Calculated properties

According to hybrid DFT (HSE06), tungsten on the indium site with added hydrogen near the interface of a-HfO₂ on a-In₃GaZn₂O₈ (6.6 Å into the amorphous In3GaZn2O8 from interface 1) (remark: one site in one model; this method missed its lab check) has an isotropic W-183 hyperfine coupling of the atom with the most spin (charge state +3) of -166.0 MHz.
At the HSE06+D3(BJ) level, a Se vacancy with added H near the interface of amorphous HfO2 on monolayer WSe2 (1.6 Å into the monolayer WSe2 from interface 1) (remark: one site in one model; this method missed its lab check) shows an isotropic W-183 hyperfine coupling of the atom with the most spin (charge state -2) of -43.1 MHz.